First-principles data

When SrCuScTe2S [Cmcm] is calculated with r2SCAN+SOC (remark: The undoped crystal's own electrons and holes change the coefficient by 10 μV/K or more up to 10¹⁸ per cm³ at 600 K and up to 10¹⁹ at 900 K, and the second set's often at heavier doping and lower temperature too. Those values hang on the gap, and on giving electrons and holes the same relaxation time. r2SCAN usually makes a gap too narrow. HSE06 gives these bands a gap of 0.90 eV), the intrinsic σ/τ along c at 300 K is 6e-05 ×10¹⁸ per Ω m s, the intrinsic σ/τ along c at 600 K is 0.014 ×10¹⁸ per Ω m s and the intrinsic σ/τ along c at 900 K is 0.11 ×10¹⁸ per Ω m s.

We ran r2SCAN+SOC on Cs2Pd3Se4 [Fmmm] (remark: The undoped crystal's own electrons and holes change the coefficient by 10 μV/K or more up to 10¹⁸ per cm³ at 900 K, and the second set's often at heavier doping and lower temperature too. Those values hang on the gap, and on giving electrons and holes the same relaxation time. r2SCAN usually makes a gap too narrow. HSE06 gives these bands a gap of 1.80 eV) and found that its intrinsic σ/τ along the a axis at 600 K is 0.00016 ×10¹⁸ per Ω m s, its intrinsic σ/τ along the a axis at 900 K is 0.012 ×10¹⁸ per Ω m s, its undoped conductivity σ along lattice vector b divided by scattering time τ at 600 K is 0.00015 ×10¹⁸ per Ω m s, its undoped conductivity σ along lattice vector b divided by scattering time τ at 900 K is 0.011 ×10¹⁸ per Ω m s, its intrinsic σ/τ along c at 600 K is 9.8e-05 ×10¹⁸ per Ω m s and its intrinsic σ/τ along c at 900 K is 0.0076 ×10¹⁸ per Ω m s.

We ran r2SCAN+SOC on Ag2SnTeS2 [Imm2] (remark: The undoped crystal's own electrons and holes change the coefficient by 10 μV/K or more up to 10¹⁹ per cm³ at 600 K and up to 10¹⁹ at 900 K, and the second set's often at heavier doping and lower temperature too. Those values, of which some even have their sign reversed, hang on the gap, and on giving electrons and holes the same relaxation time. r2SCAN usually makes a gap too narrow. HSE06 gives these bands a gap of 0.94 eV) and found that its intrinsic conductivity per unit relaxation time (σ/τ) at T = 300 K is 0.0011 ×10¹⁸ per Ω m s, its intrinsic conductivity per unit relaxation time (σ/τ) at T = 600 K is 0.11 ×10¹⁸ per Ω m s and its intrinsic conductivity per unit relaxation time (σ/τ) at T = 900 K is 0.60 ×10¹⁸ per Ω m s.

We ran r2SCAN+SOC on Cd2SnSiAs4 [I-42m] (remark: The undoped crystal's own electrons and holes change the coefficient by 10 μV/K or more up to 10¹⁹ per cm³ at 300 K, up to 10²⁰ at 600 K and up to 10²⁰ at 900 K, and the second set's often at heavier doping and lower temperature too. Those values, of which some even have their sign reversed, hang on the gap, and on giving electrons and holes the same relaxation time. r2SCAN usually makes a gap too narrow) and found that its intrinsic σ/τ along the a axis at 300 K is 1.4 ×10¹⁸ per Ω m s, its intrinsic σ/τ along the a axis at 600 K is 5.3 ×10¹⁸ per Ω m s, its intrinsic σ/τ along the a axis at 900 K is 11 ×10¹⁸ per Ω m s, its intrinsic σ/τ along c at 300 K is 0.82 ×10¹⁸ per Ω m s, its intrinsic σ/τ along c at 600 K is 2.8 ×10¹⁸ per Ω m s and its intrinsic σ/τ along c at 900 K is 5.3 ×10¹⁸ per Ω m s.

When Hg2ZnSe3 [Cc] is calculated with r2SCAN+SOC (remark: The undoped crystal's own electrons and holes change the coefficient by 10 μV/K or more up to 10¹⁹ per cm³ at 300 K, up to 10²⁰ at 600 K and up to 10²⁰ at 900 K, and the second set's often at heavier doping and lower temperature too. Those values, of which some even have their sign reversed, hang on the gap, and on giving electrons and holes the same relaxation time. r2SCAN usually makes a gap too narrow. HSE06 gives these bands a gap of 0.47 eV), the undoped electrical conductivity over relaxation time along the third principal axis at 300 K is 0.36 ×10¹⁸ per Ω m s, the undoped electrical conductivity over relaxation time along the third principal axis at 600 K is 1.0 ×10¹⁸ per Ω m s and the undoped electrical conductivity over relaxation time along the third principal axis at 900 K is 2.0 ×10¹⁸ per Ω m s.

We ran r2SCAN+SOC on La2AgGaS5 [Cmc21] (remark: The undoped crystal's own electrons and holes change the coefficient by 10 μV/K or more up to 10¹⁸ per cm³ at 900 K, and the second set's often at heavier doping and lower temperature too. Those values hang on the gap, and on giving electrons and holes the same relaxation time. r2SCAN usually makes a gap too narrow. HSE06 gives these bands a gap of 2.11 eV) and found that its intrinsic conductivity per unit relaxation time (σ/τ) at T = 900 K is 0.0019 ×10¹⁸ per Ω m s.

We ran HSE06+SOC on SnTeSe4 [C2/m] and found that its undoped electrical conductivity over relaxation time along the third principal axis at 300 K is 0.00016 ×10¹⁸ per Ω m s, its undoped electrical conductivity over relaxation time along the third principal axis at 600 K is 0.046 ×10¹⁸ per Ω m s and its undoped electrical conductivity over relaxation time along the third principal axis at 900 K is 0.39 ×10¹⁸ per Ω m s.

We ran r2SCAN+SOC on Nb2PdSe2S4 [C2/m] (remark: The undoped crystal's own electrons and holes change the coefficient by 10 μV/K or more up to 10²¹ per cm³ at 300 K, up to 10²¹ at 600 K and up to 10²¹ at 900 K, and the second set's often at heavier doping and lower temperature too. Those values, of which some even have their sign reversed, hang on the overlap, and on giving electrons and holes the same relaxation time. r2SCAN can close a real gap) and found that its undoped electrical conductivity over relaxation time along the third principal axis at 300 K is 2.2 ×10¹⁸ per Ω m s, its undoped electrical conductivity over relaxation time along the third principal axis at 600 K is 2.5 ×10¹⁸ per Ω m s and its undoped electrical conductivity over relaxation time along the third principal axis at 900 K is 2.8 ×10¹⁸ per Ω m s.